Computed values

At the r2SCAN level, MgCu5Al7 intermetallic (Imm2) shows an occupation n_3d per Cu atom of 9.7, a copper 3d band centre (filled states only, Fermi level at zero) of -4.08 eV, an occupation n_3p per Al atom of 2.5 and an aluminum 3p band centre (filled states only, Fermi level at zero) of -4.18 eV.

At the r²SCAN+U level, zinc protactinium molybdenum oxide (ZnPaMo2O8) (I-4) shows an occupation n_3d per Zn atom of 10, a centroid of the occupied Zn 3d PDOS (E_VBM = 0) of -5.81 eV, an occupation n_6d per Pa atom of 1.5, a centroid of the occupied Pa 6d PDOS (E_VBM = 0) of -5.41 eV, an occupation n_5f per Pa atom of 1.5 and a centroid of the occupied Pa 5f PDOS (E_VBM = 0) of -3.63 eV.

According to r2SCAN, Y4RuIn (F-43m) has an occupation n_5p per In atom of 2.4 and an indium 5p band centre (filled states only, Fermi level at zero) of -2.00 eV.

According to r2SCAN, V6RuGa (Pm-3) has an occupation n_4p per Ga atom of 2.7 and a gallium 4p band centre (filled states only, Fermi level at zero) of -3.15 eV.

At the r2SCAN level, titanium tin oxide (TiSn9O20) (C2/m) shows an occupation n_3d per Ti atom of 1.9, a centroid of the occupied Ti 3d PDOS (E_VBM = 0) of -3.23 eV, an occupation n_5s per Sn atom of 0.6, a centroid of the occupied Sn 5s PDOS (E_VBM = 0) of -6.70 eV, an occupation n_5p per Sn atom of 0.9 and a centroid of the occupied Sn 5p PDOS (E_VBM = 0) of -3.98 eV.

At the r²SCAN+rVV10 level, lanthanum tin oxide (La3SnO) (Cmmm) shows an occupation n_5d per La atom of 2.0, a lanthanum 5d band centre (filled states only, Fermi level at zero) of -1.96 eV, an occupation n_4f per La atom of 0.2, a lanthanum 4f band centre (filled states only, Fermi level at zero) of -2.04 eV, an occupation n_5s per Sn atom of 1.4 and a tin 5s band centre (filled states only, Fermi level at zero) of -7.21 eV.

According to r2SCAN, dysprosium nickel indium germanide (Dy4Ni2InGe4) (C2/m) has an occupation n_5p per In atom of 2.1, an indium 5p band centre (filled states only, Fermi level at zero) of -2.94 eV, an occupation n_4s per Ge atom of 1.3, a germanium 4s band centre (filled states only, Fermi level at zero) of -8.97 eV, an occupation n_4p per Ge atom of 3.0 and a germanium 4p band centre (filled states only, Fermi level at zero) of -2.94 eV.

At the r²SCAN+rVV10 level, C18H38N4O8 (P-1) shows an occupation n_2p per N atom of 4.0 and a centroid of the occupied N 2p PDOS (E_VBM = 0) of -5.80 eV.

According to r2SCAN, Rb3CrO8 (I-42m) has an occupation n_4p per Rb atom of 6.0, a centroid of the occupied Rb 4p PDOS (E_VBM = 0) of -9.97 eV, an occupation n_3d per Cr atom of 3.9, a centroid of the occupied Cr 3d PDOS (E_VBM = 0) of -3.14 eV, an occupation n_2p per O atom of 4.4 and a centroid of the occupied O 2p PDOS (E_VBM = 0) of -3.80 eV.

According to r2SCAN, sodium hafnium fluoride (Na3HfF7) (Cm) has an occupation n_5d per Hf atom of 1.4, a centroid of the occupied Hf 5d PDOS (E_VBM = 0) of -2.72 eV, an occupation n_2p per F atom of 5.7 and a centroid of the occupied F 2p PDOS (E_VBM = 0) of -1.52 eV.

According to r2SCAN, barium strontium bismuth oxide (Ba2SrBiO6) (R-3) has an occupation n_5p per Ba atom of 5.9, a barium 5p band centre (filled states only, Fermi level at zero) of -10.48 eV, an occupation n_6s per Bi atom of 0.9, a bismuth 6s band centre (filled states only, Fermi level at zero) of -7.74 eV, an occupation n_6p per Bi atom of 1.1 and a bismuth 6p band centre (filled states only, Fermi level at zero) of -3.17 eV.

At the r²SCAN+rVV10 level, Hg4Te3S (R3m) shows an occupation n_3p per S atom of 5.0 and a sulfur 3p band centre (filled states only, Fermi level at zero) of -3.10 eV.